Crystal & Theory & Work of separation [J/m²] & Shortest distance across [Å] & Interface dipole [eV] \\
\hline
hexagonal CaIn$_{2}$P$_{2}$ (10$\bar{1}$0) on cubic InP (110) & r2SCAN+rVV10 & 0.818 & 2.54 & -1.03 \\